Simulation summary

According to r2SCAN meta-GGA, the (100) surface plane of CaCuAl intermetallic [Pnma, no. 62] (7.0 Å film) has an avg. NN distance rNN of 2.588 Å, a distance between the top and bottom atomic planes of the slab of 6.019 Å and a shortest interatomic contact of 2.388 Å. At the SOGGA level, a Vac_Sb× center (site 3 of 3) in indium aluminum antimonide In₆AlSb₇ [R3, no. 146] (42-atom cell, from the pure elements) (remark: doubtful: it includes the strain energy of another functional's geometry) shows a ΔEf of 2.67 eV. At the OFR2 level, the titanium boride Ti₃B₄ [Immm, no. 71] shows a density of states within about 0.4 eV of the Fermi energy of 0.387 states/eV per atom. According to GGA-PBEsol, a Vac_F× center (4-fold site) in cesium potassium cadmium fluoride Cs₂KCdF₆ [C2/m, no. 12] (30-atom cell, from the pure elements) has a ΔEf of 0.58 eV. At the SevenNet-l3i5 (machine-learned potential) level, the (101̄0) surface plane of CaAg₂In intermetallic [P6₃/mmc, no. 194] (4.1 Å film) shows a surface energy of 0.79 J/m^2. According to HSE06 hybrid DFT, Co₃Zn intermetallic [R3̄m, no. 166] (remark: doubtful: it includes the strain energy of another functional's geometry) has a ΔEf of -0.04 eV/atom. According to r2SCAN meta-GGA, the (100) surface plane of MgPt₂Al intermetallic [I4/mmm, no. 139] (4.1 Å film) (remark: doubtful) has a density of states within about 0.2 eV of the Fermi energy of 0.478 states/eV per atom. At the DFT-LDA level, the (010) surface of SrPt2As2 [P21/c] (8.9 Å film) (remark: doubtful: it includes the strain energy of another functional's geometry) shows a surface energy of 0.94 J/m^2. At the HSE06 hybrid DFT level, a Zn₂SiO₄(101) slab [I4̄2m, no. 121] (8.1 Å film) shows a surface energy of 0.68 J/m^2. At the DFT-LDA level, a Se_Sb center (site 1 of 2) in ordered ZnSnAs₀.₅Sb₁.₅ [C2, no. 5] (1 in 12) (remark: doubtful: it includes the strain energy of another functional's geometry) shows an energy of substitution of -0.19 eV. According to r2SCAN meta-GGA, Ca₆HfSe₅S₃ [Fmm2, no. 42] has a conduction-band effective mass of 0.57 m_e. According to PET-MAD-S 1.6 (machine-learned potential), Fr₂MgSeS [Ima2, no. 46] has a transverse wave speed cT in a polycrystalline solid of 1.059 km s⁻¹ and a ΘD (elastic) of 107.2 K. At the rVV10 level, a sheet of lead manganese bromide PbMn₂Br₆ [C2/m, no. 12] (2 layers) shows a largest local magnetic moment (spin contribution) of 4.521 Bohr magnetons. According to HSE06 hybrid DFT, a Fe_Sn center in strontium tin oxide Sr₂SnO₄ [Cmce, no. 64] (1 in 4) has a lattice parameter a of 5.686 Å, a lattice constant b of 12.38 Å, a c-axis lattice parameter of 5.742 Å, an average of the 6 shortest interatomic distances from the doping site of 1.944 Å and a per-atom volume change ΔV/V0 of -2.497 %. At the PET-OMAD-S (machine-learned potential) level, Sc₆IrAg₅ intermetallic [Cmmm, no. 65] shows a modulus of rigidity (Hill average) of 36.81 GPa, a Hill Young's modulus EH of 97.81 GPa, a ν_VRH of 0.329, a longitudinal wave velocity of the polycrystalline aggregate of 4.412 km s⁻¹, a transverse wave speed cT in a polycrystalline solid of 2.229 km s⁻¹ and a ΘD (elastic) of 280.3 K. At the r²SCAN+SOC level, a Ta_V center (site 1 of 2) in V₃Ru intermetallic [Cmcm, no. 63] (8.33% Ta) shows a density of states within about 0.4 eV of the Fermi energy of 0.662 states/eV per atom. At the r²SCAN+rVV10 level, a sheet of mercury selenide HgSe [Pnma, no. 62] (2 layers) shows an IP of 5.28 eV. Experiment gives HgSe (F-43m) an ionisation energy of 5.8 eV (photoelectric threshold). At the vdW-DF-cx level, a Zn_Au center in Sc₃CoAu₂ intermetallic [P4/mmm, no. 123] (25% Zn) shows a density of states within about 0.4 eV of the Fermi energy of 0.749 states/eV per atom, a spin polarization near the Fermi level of 1.56 % and a largest local magnetic moment (spin contribution) of 0.665 Bohr magnetons. According to HSE06 hybrid DFT, a Ru_Fe× center in Ta₂RuFe₃ intermetallic [P6₃/mmc, no. 194] (36-atom cell) has a density of states within about 0.4 eV of the Fermi energy of 0.579 states/eV per atom, a spin polarization near the Fermi level of 17.74 %, a net spin magnetization integrated over the cell of 50.57 Bohr magnetons and a largest local magnetic moment (spin contribution) of 3.160 Bohr magnetons. According to r2SCAN meta-GGA, Ca substituting for Ba (7-fold site) in orthorhombic Ba2SiO4 [Pnma] (1 in 8) has an energy of substitution of 0.06 eV. According to BEEF-vdW, a Hg_Au center in TiAu₂Cu intermetallic [P4/mmm, no. 123] (1 in 16) (remark: doubtful: it includes the strain energy of another functional's geometry) has an energy of substitution of 0.90 eV. According to PET-OMat-S (machine-learned potential), a Ti_Y center in lanthanum yttrium ruthenium silicide LaYRu₂Si₂ [P4mm, no. 99] (1 in 4) has an energy of substitution of 1.09 eV. According to GGA-PBEsol, a neutral S vacancy in In3AsS2 [Immm] (30-atom cell) has a density of states within about 0.4 eV of the Fermi energy of 0.287 states/eV per atom. According to MACE-MPA-0 (machine-learned potential), Hf₂NiAsP [P6₃/mmc, no. 194] has an elastic tensor component C44 of 104.1 GPa, a ν_VRH of 0.306, a longitudinal wave velocity of the polycrystalline aggregate of 4.865 km s⁻¹, a transverse wave speed cT in a polycrystalline solid of 2.571 km s⁻¹ and a ΘD (elastic) of 335.9 K.